- Tl4As3Bi (space group P-43m): PBEsol B0 41 GPa
- Ta2CAs (space group R3m): PBEsol B0 237 GPa
- Ta3HfCN3 (space group Pm-3m): PET-OMAD-S (machine-learned potential) B0 305 GPa
- Zr3MoN4 (space group Pmm2): PBEsol B0 285 GPa
- Sn2Pd3Ca2 (space group R3m): PBEsol B0 78 GPa
- AlPtSi (space group F-43m): SG4 B0 164 GPa
- MgPbS2 (space group P63mc): LDA B0 51 GPa
- ordered Bi2Te0.5Se2.5 (space group Cm): rVV10 B0 36 GPa
- CdB2SiO6 (space group R-3): revPBE0 B0 165 GPa
- K3RbBr4F4 (space group Amm2): PBEsol B0 23 GPa
- Pd2CuV (space group I-4m2): MACE-MPA-0 (machine-learned potential) B0 166 GPa
- Au2Pt3 (space group R-3m): HSE06 B0 217 GPa
- NbSiBi (space group P4/nmm): HSE06 B0 129 GPa
- TiNiPt3 (space group Cm): PBEsol B0 249 GPa
- PdTiSi (space group P6_3mc): PET-OMat-S (machine-learned potential) B0 143 GPa
- Ni3Ag (space group Pm-3m): PBEsol B0 189 GPa
- Ga2InPAs2 (space group Cm): PBEsol B0 68 GPa
- vacancy-ordered double perovskite Cs2PtBr6 (space group Fm-3m): PBEsol B0 11 GPa
- ZnCuTi4 (space group P4/mmm): PET-OMat-S (machine-learned potential) B0 108 GPa
- Zn2AgLu (space group Fm-3m): PET-OMat-S (machine-learned potential) B0 78 GPa
- Zn3GaCu2 (space group P-4m2): MACE-MPA-0 (machine-learned potential) B0 71 GPa
- Au2BaP2 (space group I4/mmm): PET-OMAD-S (machine-learned potential) B0 86 GPa
- CdBe4S5 (space group I-4m2): PET-OMAD-S (machine-learned potential) B0 85 GPa
- AuPt7 (space group Fm-3m): PBEsol B0 272 GPa